DFT results

Within rev-vdW-DF2//r²SCAN+rVV10, the etch step (*O)SiF3 + HF(g) → *OH + SiF4(g) (HF breaking the last Si-O back bond, with a neighbouring group of the surface as the proton's relay; once the site has reacted with 1 HF) on amorphous SiO₂ surface with an OH density of 4.1 nm⁻² (at a site where one Si atom starts bonded to F at 1.56, F at 1.57, F at 1.57, O at 1.59 Å, 1.45 nm² cell) (remark: r2SCAN+rVV10 missed its lab check on barriers; a higher saddle may lie on the way; a lower path may exist; one patch of a glass that a learned potential made; one site of one small amorphous model; the saddle covers only a later part of the step; the surface is metastable, as it has a lower form) is found to have an activation energy from the adsorbed state of 2.37 eV and a saddle-point energy relative to the separated reactants of 1.67 eV.
The reaction H* + H* → H2(g) (recombinative desorption) at the two atoms of the upper terrace's last dimer (Si-H and Si-H) on H-covered Si(001)-2×1 with rebonded SB steps (4.73 nm² cell) was studied in HSE06-D3(BJ)//r²SCAN+rVV10 (remark: r2SCAN+rVV10 missed its lab check on barriers; a bare dimer is flat rather than buckled in some state), where its activation energy Ea equals 2.58 eV and its activation energy of the reverse reaction starting from the adsorbed products equals 0.55 eV.